Computed values

With GGA-PBEsol, we obtain for PbSnIr (space group P4/nmm) (superlattice period 1 + 1) a calculated energy band gap of 0.00 eV.